Computed values

Q: What does r2SCAN meta-GGA give for a neutral Va_Mg center (next to 4 Mg and 12 Zn) in Mg3Zn8Ga (Cm, no. 8) (cell size N_atoms = 36)?
A: The DOS within ~0.4 eV of EF is 0.276 states/eV per atom.

Task: estimate the HSE06 hybrid DFT result for ordered Cs0.2Rb0.8Br (110) (I4/mmm, no. 139) (3.5 Å thick layer).
Answer: E_vac − E_VBM 6.4 eV